{"compound": "low-density non-crystalline InGaZnO4 (mass density 5.24 g/cm³)", "system": "O atom (of those within 4 Å) whose 1s level changes most at interstitial H (charge -1)", "method": "LAK on r2SCAN geometries", "remark": "such values missed their lab check; a learned potential made the glass; some sites aren't minima in HSE06; some sites include a lasting rearrangement of the glass; most sites probably have a lower form", "mean magnitude of the ¹⁷O quadrupolar coupling constant C_Q over the 3 sites coordinated by 1 In and 2 Ga [MHz]": 4.80, "size of the quadrupole coupling C_Q of ¹⁷O (mean over the 4 sites where it's bonded to 1 In, 1 Ga and 1 Zn) [MHz]": 3.92, "size of the quadrupole coupling C_Q of ¹⁷O (mean over the 3 sites where it's bonded to 1 In, 1 Ga and 2 Zn) [MHz]": 3.02}
{"compound": "a-In–Ga–Zn–O with cation ratio In:Ga:Zn = 2:1:1", "system": "O atom (of those within 4 Å) whose 1s level changes most at an O vacancy holding one H (charge -1; with two electrons trapped on metals)", "method": "DFT-r2SCAN", "remark": "such values missed their lab check; a learned potential made the glass; most sites may ionize in a larger cell; some sites aren't minima in HSE06; some sites include a lasting rearrangement of the glass; most sites are probably less stable than at charge +1", "average magnitude of C_Q = e²qQ/h for ¹⁷O across 17 sites [MHz]": 4.13, "minimum magnitude of the ¹⁷O quadrupolar coupling constant C_Q over 17 sites [MHz]": 1.59, "max abs(C_Q) of ¹⁷O over 17 sites [MHz]": 6.13, "1σ width of the distribution of oxygen-17 quadrupolar coupling (C_Q) magnitudes over 17 sites [MHz]": 1.38, "mean magnitude of the ¹⁷O quadrupolar coupling constant C_Q over the 4 sites coordinated by 2 In and 1 Ga [MHz]": 5.07, "size of the quadrupole coupling C_Q of ¹⁷O (mean over the 3 sites where it's bonded to 3 In) [MHz]": 5.25}
{"compound": "amorphous In-Zn-O with In:Zn = 1:3", "system": "O atom (of those within 4 Å) whose 1s level changes most at an O vacancy holding one H (charge +1)", "method": "DFT-r2SCAN", "remark": "such values missed their lab check; a learned potential made the glass; some sites aren't minima in HSE06; some sites include a lasting rearrangement of the glass", "average magnitude of C_Q = e²qQ/h for ¹⁷O across 12 sites [MHz]": 3.26, "minimum magnitude of the ¹⁷O quadrupolar coupling constant C_Q over 12 sites [MHz]": 1.16, "max abs(C_Q) of ¹⁷O over 12 sites [MHz]": 5.04, "1σ width of the distribution of oxygen-17 quadrupolar coupling (C_Q) magnitudes over 12 sites [MHz]": 1.10}
{"compound": "a-In–Ga–Zn–O with cation ratio In:Ga:Zn = 2:2:1", "system": "hydroxyl's O at interstitial H (charge -1; with two electrons trapped on metals)", "method": "LAK on r2SCAN geometries", "remark": "such values missed their lab check; a learned potential made the glass; some sites may ionize in a larger cell; some sites aren't minima in HSE06; some sites include a lasting rearrangement of the glass; most sites are probably less stable than at charge +1", "mean magnitude of the ¹⁷O quadrupolar coupling constant C_Q over the 5 sites coordinated by 2 In and 1 Zn [MHz]": 5.22, "size of the quadrupole coupling C_Q of ¹⁷O (mean over the 6 sites where it's bonded to 3 In) [MHz]": 5.08, "mean magnitude of the ¹⁷O quadrupolar coupling constant C_Q over the 4 sites coordinated by 1 In and 1 Ga [MHz]": 6.15, "size of the quadrupole coupling C_Q of ¹⁷O (mean over the 4 sites where it's bonded to 1 In, 1 Ga and 1 Zn) [MHz]": 5.62}